DFT results

DFT-r2SCAN run on Li interstitial in a-GeS2, charge +1 e, most stable site in each amorphous cell, cell-averaged (remark: this method missed its lab check; a learned potential made the glass; the guest binds to a flaw of the glass in some cells) finished: shortest interatomic distance from Li = 2.49 Å